Computed values

According to r²SCAN-D4//ωB97X-D3(BJ), the dissociation of GeOBr2 into GeOBr and Br in the gas phase (remark: not checked against measurements) has a bond dissociation energy at 0 K of 2.72 eV.
At the CCSD(T)//ωB97X-D3(BJ) level, the dissociation of gaseous BiF into Bi and F atoms (remark: not checked against measurements) shows a bond dissociation energy at 0 K of 3.85 eV.
At the B2GP-PLYP-D3(BJ)//ωB97X-D3(BJ) level, the gas-phase dissociation AlEtCl → AlEt + Cl (remark: not checked against measurements) shows a bond dissociation energy at 0 K of 3.67 eV.
According to CCSD(T)//ωB97X-D3(BJ), the gas-phase dissociation CF3CH2CHF2 → CHF2CH2 + CF3 (parent molecule: 1,1,1,3,3-pentafluoropropane) (remark: not checked against measurements) has a bond dissociation energy at 0 K of 4.28 eV.
According to r²SCAN-D4//ωB97X-D3(BJ), the gas-phase dissociation Ir(MeCp)(cod) → Ir(MeCp) + cod (cod: 1,5-cyclooctadiene) (remark: not checked against measurements) has a bond dissociation energy at 0 K of 5.29 eV.
At the r²SCAN-D4//ωB97X-D3(BJ) level, the gas-phase dissociation AlMe(NMe2) → Al(NMe2) + CH3 (remark: not checked against measurements) shows a bond dissociation energy at 0 K of 1.77 eV.
According to PBE0-D3(BJ)//ωB97X-D3(BJ), ZrO(OH)2 → ZrO(OH) + OH (gas phase) (remark: not checked against measurements) has a bond dissociation energy at 0 K of 5.08 eV.
At the PBE0-D3(BJ)//ωB97X-D3(BJ) level, the gas-phase dissociation SiHMeCl → SiMeCl + H (remark: not checked against measurements) shows a bond dissociation energy at 0 K of 2.51 eV.